DFT results

## GeRh$_{4}$TiZn$_{2}$ (P4/mmm, No. 123), under biaxial strain of +2% in the (001) plane
HSE06 hybrid DFT results
remark: doubtful
elastic strain energy: 9.438 meV per atom

## Cd$_{3}$Se$_{5}$TeZn$_{3}$ (P3m1, No. 156)
PET-MAD-S 1.6 (machine-learned potential) results
cell volume per atom: 26.7 Å³/atom

## PtLi7 (Fm-3m)
HSE06 hybrid DFT results
remark: doubtful: it includes the strain energy of another functional's geometry
E$_{f}$: -0.19 eV/atom

## AuGeRh$_{2}$ (Fm-3m, No. 225)
vdW-DF3-opt2 results
E$_{f}$: -0.12 eV/atom

## Al$_{4}$GaSiY$_{2}$ (Amm2, No. 38), under biaxial strain of +1.5% in the (001) plane, other dimensions fixed
DFT (PBEsol) results
N(E) within ~0.2 eV of E$_{F}$: 0.254 states/eV per atom
average in-plane stress (tensile positive): 2.405 GPa

## ordered Cs$_{2}$GeCl$_{2}$I$_{0.5}$Br$_{1.5}$ (Amm2, No. 38)
MGGAC results
calculated minimum direct band gap: 2.132 eV

## W2TiTe6 (P-6m2)
PBEsol+DMFT results
largest long-lived d-shell local moment in the paramagnetic state: 0.117 μB
maximum equal-time d-shell moment: 1.557 μB
m*/m$_{band}$: 1.114

## AlFeMn$_{14}$ (Amm2, No. 38)
SevenNet-0 (machine-learned potential) results
bulk elastic modulus: 229 GPa

## ordered Cd$_{0.5}$Zn$_{0.5}$BeS$_{2}$ (P3m1, No. 156)
DFT (PBEsol) results
directional harmonic mean hole mass ⟨1/m$_{h}$*⟩⁻¹: 0.671 m₀
Voigt–Reuss–Hill shear modulus: 34.98 GPa
VRH-averaged elastic modulus E: 91.27 GPa
C11: 118.5 GPa
C12: 51.26 GPa

## SnS (stannous sulfide) (P-6m2, No. 187)
DFT-LDA results
N(E) within ~0.2 eV of E$_{F}$: 0.279 states/eV per atom
mean carrier speed at the Fermi energy: 7.261 10⁵ m/s

## Au$_{2}$U (P6/mmm, No. 191)
r2SCAN meta-GGA results
remark: not the ground state; doubtful: it relaxed to a cell whose proportions differ from the given one's by over 8%
frequency of the lowest Γ-point optical mode (negative values denote imaginary frequencies): 67.31 cm⁻¹

## Ba$_{2}$BiO$_{6}$Sb (Cm, No. 8)
SevenNet-l3i5+D3(BJ) (machine-learned potential) results
E$_{f}$: -2.10 eV/atom

## ordered Si$_{0.5}$Ge$_{0.5}$ (P-4m2, No. 115)
HSE06 hybrid DFT results
strong-absorption onset (α = 10 μm⁻¹): 2.775 eV
R(589 nm): 34.06 %
n at 589 nm: 3.803
extinction coefficient κ (λ = 589 nm): 0.026
n at 193 nm: 1.121
extinction coefficient κ (λ = 193 nm): 3.003

## CoNb$_{5}$W$_{4}$ (P4/mmm, No. 123), under biaxial strain of +3% in the (100) plane
HSE06 hybrid DFT results
remark: not the ground state; doubtful
N(E) within ~0.2 eV of E$_{F}$: 0.553 states/eV per atom
elastic strain energy: 36.09 meV per atom
average in-plane stress (tensile positive): 10.75 GPa

## AgAuAl (Cmmm)
TM results
N(E) within ~0.4 eV of E$_{F}$: 0.245 states/eV per atom

## Ni$_{2}$TiZn (P4/mmm, No. 123)
DFT-LDA results
N(E) within ~0.2 eV of E$_{F}$: 0.856 states/eV per atom
mean carrier speed at the Fermi energy: 2.792 10⁵ m/s

## ordered Sc$_{0.5}$Al$_{2.5}$BN$_{4}$ (P3m1, No. 156)
r2SCAN meta-GGA results
calculated band gap: 2.55 eV

## tetragonal CsAuBr3 perovskite (I4/mmm), -1.6% biaxial strain in the (001) plane
DFT (PBEsol) results
cell volume per atom: 32.0 Å³/atom

## monoclinic Cu2GeS3 (Cc)
DFT (PBEsol) results
cell volume per atom: 17.9 Å³/atom

## InBPSb (P3m1), -1.2% uniaxial strain along [1-100]
r2SCAN meta-GGA results
avg. transverse strain ε$_{T}$: 0.225 %

## C4Cl3CoO4Si (R3), at 1.5 GPa
MACE-MPA-0+D3(BJ) (machine-learned potential) results
cell volume per atom: 17.2 Å³/atom

## F$_{3}$NS (Pnma, No. 62), under 6 GPa pressure
HSE06+D3 results
remark: doubtful: two programs disagree under rev-vdW-DF2
relative change in volume ΔV/V$_{0}$: -22.83 %

## FI$_{5}$Zr$_{2}$ (Amm2, No. 38)
rVV10 results
calculated band gap: 0.00 eV

## ZnMoF6 (R-3)
MACE-MPA-0 (machine-learned potential) results
cell volume per atom: 15.3 Å³/atom